Calculated properties

ωB97X-D3(BJ) gives the gas-phase protolysis Co(tmeda)Cl2 + (CH3)3CNH2 → Co((CH3)3CNH)(tmeda)Cl + HCl (tmeda: tetramethylethylenediamine) a distance between the Co and Cl atoms of the reacting bond in the first reactant of 2.21 Å, a Co–Cl Mayer bond order in the first reactant (reacting bond) of 0.85, a Hirshfeld charge of Co in the first reactant of 0.26 e, a reacting H-N bond distance in reactant 2 of 1.02 Å and a Mayer bond order of the reacting H-N bond in the second reactant of 0.99.